[r2SCAN+rVV10] K4PdP2S8 (space group P-1): EFG tensor eigenvalue V_zz for P = 2.34 ×10²¹ V/m², asymmetry parameter η of the P EFG tensor = 0.91
[DFT (r2SCAN)] Ca4Sn2N (space group I41/amd): real part of the dielectric function at 633 nm = 11, absorptive part ε_2 of the complex permittivity for 633 nm light = 16